DFT results

## gas-phase reaction [V(OEt)4]2 → 2 V(OEt)4
a collision-limit estimate on ωB97M(2)//PBE0-D3(BJ) results
remark: not checked against measurements; a ground state's spin is unsure
log10 of the upper-bound first-order rate constant (s⁻¹) in the high-pressure limit at 200 °C: 8.2
log10 of the upper-bound first-order rate constant (s⁻¹) in the high-pressure limit at 300 °C: 10.6
log10 of the upper-bound first-order rate constant (s⁻¹) in the high-pressure limit at 400 °C: 12.2

## gas-phase reaction Bi(OiPr)3 → Bi(OiPr)2 + OiPr
a collision-limit estimate on ωB97M-V//PBE0-D3(BJ) results
remark: not checked against measurements
log10 of the upper-bound first-order rate constant (s⁻¹) in the high-pressure limit at 200 °C: -10.0
log10 of the upper-bound first-order rate constant (s⁻¹) in the high-pressure limit at 300 °C: -4.7
log10 of the upper-bound first-order rate constant (s⁻¹) in the high-pressure limit at 400 °C: -0.9